Computed values

r²SCAN+rVV10 run on PdHgF6 (space group R-3) finished: energy of formation = -1.6 eV per atom
r²SCAN+D3(BJ) run on tellurium dioxide (space group Pmc21) finished: energy of formation = -1.1 eV per atom [experiment: TeO2 (P41212): formation enthalpy = -77.3 kcal/mol (298 K)]